reaction Me-amd* → CH3NC(CH3)NCH2* + H* on Ru(10-11), Me-amd: N,N'-dimethylacetamidinate by rev-vdW-DF2 -> dTS(C-H), breaking bond 1.46 Å, absolute value of the transition-state imaginary frequency, frozen slab 885 cm^-1, net Bader charge of the adsorbate at the transition state -0.68 e, ΔE_ZPE‡ for the forward reaction -0.16 eV